DFT results

Task: estimate the DFT-PBEsol result for the (211) face of Lu2BC2 [#139].
Answer: surface energy 1.76 J/m2